At the PBEsol level, Na2GaBO4 (I-4) shows a theoretical density of 3.707 g/cc, an average nearest-neighbour interatomic distance of 1.749 angstrom, a unit-cell edge length a of 4.939 angstrom, a length of lattice vector c of 6.996 angstrom and a mean separation ⟨d⟩ between sodium and its 4 closest neighbors of 2.331 angstrom.
According to LDA, the (11-20) surface of Cd2Zn3S2Se3 (R3m) (4.0 Å film) has an ionisation energy of 6.03 eV.
At the TASK level, a two-dimensional structure of RhGaSe3 shows a computed widest DOS gap near the Fermi level E_F of 1.182 eV and a computed energy separation between the highest filled and lowest empty states of 1.182 eV.
At the HISS level, a (11-20)-oriented surface of KNaCu2Te2 (P-3m1) (11.0 Å film) shows a computed E_gap of 2.55 eV.